{"compound": "V2FeO6", "space_group": "C2/c", "system": "element: Fe", "method": "PBEsol+U+V (U and V by linear response)", "maximum atomic moment m_max within PBEsol+U+V [μ_B]": 3.43}
{"compound": "HfMnSr2O6", "space_group": "I4/m", "system": "element: Mn", "method": "PBEsol+U+V (U and V by linear response)", "maximum atomic moment m_max within PBEsol+U+V [μ_B]": 2.67}